## elementary step H$_2$O* → OH* + H* on the O-precovered (7.6 per nm²) Si-terminated PtSi(011) surface, axes b < a < c, cell cross-section 1.58 nm^2
harmonic transition-state theory on RPBE//rev-vdW-DF2 results
remark: the surface itself rearranges; the layer rearranges into a lower form than its reference; the layer has a lower arrangement that the search missed; counts from the reactant's rearranged layer; may include a further rebuilding of the surface; may be too fast, as any rise to the separated fragments isn't counted
log10 of the rate constant of the forward reaction in s⁻¹ at 200 °C: 7.5
log10 of the rate constant of the forward reaction in s⁻¹ at 300 °C: 8.5
log10 of the rate constant of the forward reaction in s⁻¹ at 400 °C: 9.2

## cubic Cd1 Mg3 Te4 (space group P$\bar{4}$3m, #215), Cr interstitial defect, alloy with an ordered atomic arrangement
r2SCAN+rVV10 with HSE06 band edges results
remark: a lower state may be missing; such peaks were too low in GaN
luminescence band maximum for radiative capture of an electron by the defect with charge +2: 2.07 eV

## gas-phase dissociative electron attachment e⁻ + Mg(SiMe3)2 → Mg(SiMe3) + SiMe3⁻
B2GP-PLYP-D3(BJ)//ωB97X-D3(BJ) results
remark: not checked against measurements
thermochemical threshold E$_{th}$(0 K): 1.47 eV

## tetragonal (P42/nmc) HfO2 with Sr on 3.12% of the cation sites and Ta on 6.25% of the cation sites, stress-free, one quasi-random Hf29Ta2SrO64 cell
r2SCAN+rVV10 results
remark: this method missed its lab check; the tetragonal cell is distorted, and is tetragonal only on average
total energy relative to the ferroelectric orthorhombic phase (Pca21): 48.2 meV per formula unit

## rhombohedral Ga1 In1 O4 Zn1 (space group R3m, #160), substitutional Pb on the Ga site, ordered cell, q = +1, no phonon-electron scattering, isotropic average
HSE06 (partly with r2SCAN force constants) + T-matrix and Boltzmann transport results
remark: the same calculation in r2SCAN missed its lab check on dopants that give free carriers; the defect's scattering is probably a little low; the real, disordered material conducts heat much less well
κ$_{ph}$ (T = 300 K, n$_{def}$ = 1 × 10¹⁷ cm⁻³): 24.6 W/mK
phononic thermal conductivity at room temperature with 1 × 10¹⁸ defects per cubic centimeter: 24.5 W/mK
lattice thermal conductivity κ$_l$ (300 K, 1e19 defects/cm³): 23.5 W/mK
κ$_{ph}$ (T = 300 K, N$_{def}$ = 1 × 10²⁰ cm⁻³): 18.8 W/mK
lattice thermal conductivity (LTC) with 1 × 10^21 defects/cm^3 at room temperature: 10.4 W/mK

## H at an interstitial site near the interface between (001)-oriented silicon and its SiO$_2$ overlayer in model 2, 7.0 Å from interface 2 into the Si, 2×Si bonds at Q = +1, 1×Si bonds at Q = -1, E$_F$ at Si valence-band top, chemical potential from the isolated H$_2$ molecule
HSE06 results
remark: one site in one model; not checked against measurements
formation energy, charge state +1: 0.84 eV
formation energy, charge state 0: 1.69 eV

## bare Mo(110) surface, surface Mo atom (bonded to 10 Mo, and to 2 C of the adsorbate; 0.1 Å above the adsorbate-free surface's top heavy atom; one of 2 alike) beside intact adsorbed (benzene)(1,3-cyclohexadiene)ruthenium, adsorbate coverage of 0.89 per nm²
r2SCAN+rVV10 results
remark: partly dissociated, with a bond stretched by over 18%
minimum Mo–Mo bond length: 2.66 angstrom
upper end of the Mo–Mo bond-length range: 3.18 angstrom
minimum substrate–adsorbate bond length d(Mo–C): 2.25 angstrom
longest surface–adsorbate Mo–C bond: 2.45 angstrom

## glassy Al$_3$O$_3$N, reaction Al-N + H2 → Al-H + H-N of one molecule with one Al-N bond, at a representative 1.85 Å Al–N bond, with the attacked Al coordinated by 2 O and 2 N, and the leaving N by 4 Al at 85°, 107° and 125° to that bond
transition-state theory on r2SCAN+rVV10 results
remark: not checked against measurements; a learned potential made the glass; other bonds change too; may be several orders of magnitude too high; the search is unsure in glasses with a metal; the attacked bond doesn't fully break; no tunnelling or back reaction
reaction rate per bond at 25 °C in equilibrium with a gas reservoir at 1 bar (log10 of the value in s⁻¹): -39.1

## Al1 N1, substitutional B on the Al site next to substitutional C on the N site, 0 charge state, slightly distorted from Cs to C1 symmetry
r2SCAN results
d(B–C) at the defect: 1.647 angstrom
total spin magnetic moment: 1 μ_B

## orthorhombic Hf0.5Zr0.5O2 between W(001) electrodes, W atom (bonded to 1 H at 1.81 Å and 8 W at 2.64 to 3.33 Å; bonded to the added H; in the electrode's outer plane that the polarization points away from) at interstitial H (1.5 Å into the orthorhombic Hf0.5Zr0.5O2 from the electrode's outer plane that the polarization points away from) in a stack
PBEsol ΔSCF on r2SCAN geometries results
remark: atoms' shifts narrowly missed their lab check; one small model of the interface
W 4f7/2 core-electron binding energy (CEBE) from the Fermi level, with one-line calibration to experiment: 30.78 eV
W 4f core-level shift relative to the mean binding energy inside the defect-free electrode: -0.25 eV
initial-state term of the W 4f XPS chemical shift, measured from the mean peak position within the electrode of the model without the defect: -0.10 eV
final-state contribution to the W 4f core-level shift relative to the mean line inside the electrode without the defect: -0.15 eV

## (111)-oriented BaTiO$_3$/BaSnO$_3$ perovskite superlattice, R$\bar{3}$m symmetry, 3/1 cation layers per period, zero-stress geometry, a ≤ b ≤ c in pseudocubic notation, single-domain state at constant strain and 0 K
LDA results
remark: the same calculation in r2SCAN+rVV10 missed its lab check; functionals disagree on whether it's polar
Tr(ε$_{static}$)/3: 640
total (electronic + ionic) out-of-plane dielectric constant: 80.7
a-axis static dielectric constant: 640
static κ along the b axis: 640
static permittivity parallel to the c axis: 640

## bare WC(0001), ending in W, ordered monolayer of the amine C18H39N (R-NH2 → RNH2*, R = octadecyl), surface density 3.9 molecules per nm², 2 in each cell
rev-vdW-DF2 results
N$_{gauche}$ in the tails: 0 per cell
average number of bonds formed with the substrate: 1 per molecule
average N(molecule)–W(surface) bond distance: 2.33 angstrom

## F-segregated Cu(111)/Ti(0001) coincidence interface, 1 solute per 0.66 nm², 4:3 surface unit cell match, twist angle 30°, Ti strain -0.6% and -0.6%
r2SCAN results
remark: this method missed its lab check; an idealized interface, with no sites tried inside the Ti; the conductor would break within itself first
ΔW$_{sep}$ per solute atom (Rice-Wang), solute on the Ti fracture surface, negative for embrittlement: -2.52 eV
change in work of separation per unit area (solute on the Ti fracture surface): -0.61 J/m^2

## the reaction Al(iPr-amd)(C2H5)* → Al(C2H5)* + iPr-amd* on Al/Cu-terminated θ-CuAl2(101), iPr-amd: N,N'-diisopropylacetamidinate
optB88-vdW//rev-vdW-DF2 results
remark: the same calculation in rev-vdW-DF2 missed its lab check; a much lower path may exist; DFT didn't follow the whole path
transition-state energy relative to the adsorbed reactant: 1.20 eV

## perovskite SrZrO$_3$ with 1 Ga and 1 Ta both substituting for Zr per 8 formula units, minimum-energy arrangement found, unstressed, SG P$\bar{1}$, axes of the pseudocubic cell labeled a ≤ b ≤ c, single domain, T = 0 K, fixed strain
PBEsol results
remark: the same calculation in r2SCAN+rVV10 missed its lab check
min. principal dielectric constant (static): 33.2
intermediate principal value of the static permittivity tensor: 37.5
ε$_{static}$ (largest eigenvalue): 50.3

## InMe3 adsorbed on bare tetragonal W2N(001), of the β-Mo2N type, coverage 0.68 per nm², reacted: split into InCH3 (on W) and 2 × CH3 (on W), 2 In-C bonds opened
r2SCAN+rVV10 results
remark: this method missed its lab check; the surface is metastable, as it has a lower form
energy change on reactive adsorption of the gas-phase molecule (negative if exothermic): -4.02 eV

## magnesium-doped HfO$_2$, antipolar orthorhombic phase (Pbca), 6.25% of cation sites doped, 3.12% of oxygen sites vacant as compensation, epitaxially strained to the (111) plane of the polar phase at +2% biaxial strain, in its own lowest-energy orientation, single Hf$_{30}$Mg$_2$O$_{62}$ SQS
HSE06 on r2SCAN+rVV10 geometries results
remark: not checked against measurements
highest occupied state relative to that of the polar Pca2_1 film (anion alignment): -0.02 eV
conduction-band-minimum shift from the polar Pca21 film's value, anion-aligned: -0.01 eV

## In-Ga-Zn oxide (amorphous, 1:1:2 metal atomic ratio), O atom (bonded to 2 In, 1 Ga and 1 Zn; 2.96 Å from the defect) at an O vacancy holding two H (charge 0; as two H on metals; the missing O was bonded to 1 In, 1 Ga and 2 Zn; nearest metals In at 2.1 Å, Zn at 2.1 Å, Zn at 2.1 Å, Ga at 2.5 Å and Zn at 3.4 Å)
r2SCAN results
remark: such values missed their lab check; a learned potential made the glass; the sign means little, as η is near 1
C_Q(¹⁷O): -2.32 MHz
quadrupolar asymmetry: 0.99

## clean RuAl(110), C atom (bonded to H, C and 2 Co, and to Al of the surface) of intact adsorbed dicobalt hexacarbonyl tert-butylacetylene, adsorbate coverage of 1.00 per nm²
r2SCAN on r2SCAN+rVV10 geometries results
remark: partly dissociated, with a bond stretched by over 18%; at best metastable, as a reacted form is lower
initial-state Bader charge of C (no core hole): -0.70 e
Bader charge on core-ionised C, counting the hole's positive charge: -1.37 e
change in adsorbate Bader electron population from the ground state to the core-hole state (overestimates electron transfer): 0.92

## amorphous In-Zn-O with In:Zn = 1:1, In atom (bonded to 5 O; 2.84 Å from the defect) at interstitial H (charge +1; as a hydroxyl; nearest metals In at 2.6 Å, In at 2.7 Å, In at 2.7 Å, In at 2.8 Å and In at 2.9 Å)
r2SCAN results
remark: such values missed their lab check, which had only other elements; a learned potential made the glass
¹¹⁵In nuclear quadrupole coupling constant (C_Q): -239 MHz
quadrupolar asymmetry: 0.80

## In-Ga-Zn oxide (amorphous, 10:1:1 metal atomic ratio), Zn atom (bonded to 4 O; 3.66 Å from the defect) at an O vacancy holding one H (charge -1; as H on metal; the missing O was bonded to 3 In and 1 Zn; nearest metals In at 2.1 Å, In at 2.1 Å, Zn at 2.2 Å, In at 2.6 Å and Zn at 3.7 Å)
HSE06 on r2SCAN geometries results
remark: such values missed their lab check; a learned potential made the glass; it may ionize in a larger cell; metals trap two of the electrons, and in HSE06 such forms are almost never as stable as charge +1
C_Q (e²qQ/h) of ⁶⁷Zn: 21.4 MHz

## Ta4N3 (space group I4/mmm), Al on N's site, vacancy-ordered rock-salt structure, the lowest of the inequivalent sites
RPBE on r2SCAN geometries results
remark: not checked against measurements
solution energy of Al relative to bulk Al and N$_2$: 6.81 eV

## clean titanium (0001) surface, ordered monolayer of the thiol C6H6S (R-SH → RS* + ½ H2, R = phenyl), surface density 3.85 molecules per nm², 2 in each cell
BEEF-vdW on rev-vdW-DF2 geometries results
remark: not checked against measurements; r2SCAN+rVV10's magnetism here may be an artefact; a ring has leant over, and binds through its carbons; a packing with broken molecules is lower, so the layer may not last; without spin, though the layer may be magnetic
average reaction energy per adsorbate (uncoated surface and gas as reference, negative = favourable): -3.31 eV

## reaction Ni(dmap)2* → Ni(CH3N(CH3)CH2C(CH3)O)(dmap)* + H* on Al/Ni-terminated NiAl(110) precovered with 4.9 C2H5 per nm², 1.64 nm² cell, dmap: 1-dimethylamino-2-propoxide
harmonic transition-state theory on optB88-vdW//rev-vdW-DF2 results
remark: the same calculation in rev-vdW-DF2 missed its lab check on clean surfaces' barriers; the barrier may be too high, as the path starts above the reactants' lowest state; may be too fast, as any rise to the separated fragments isn't counted
log10 of the rate constant of the forward reaction in s⁻¹ at 200 °C: 1.7
log10 of the rate constant of the forward reaction in s⁻¹ at 300 °C: 3.6
log10 of the rate constant of the forward reaction in s⁻¹ at 400 °C: 5.0
common logarithm of the reaction probability per surface collision from the gas phase at 300 °C, layer blocking not included: -5.1